Computed values

PET-OMat-S+D3(BJ) (machine-learned potential) predicts that Ba_Rb (site 1 of 2) in hexagonal Rb₂GeF₆ (P6₃mc, hexagonal) (substitution level 1/8) has a substitution energy E_sub of -1.10 eV.
LDA gives Si_Ge in Ba₄GeP (Fddd, orthorhombic) (substitution level 1/4) (remark: doubtful: it includes the strain energy of another functional's geometry) a substitution energy E_sub of 0.49 eV.
PBEsol gives Ga_Zn (next to 1 Ni, 7 Rh and 6 Zn) in Rh₂NiZn₃ (P-3m1, trigonal) (substitution level 1/18) a substitution energy E_sub of -1.04 eV.
HSE06 predicts that Si_C (site 1 of 2) in Hf₈C₃N₄ (C2/m, monoclinic) (substitution level 1/6) has a substitution energy E_sub of 4.02 eV.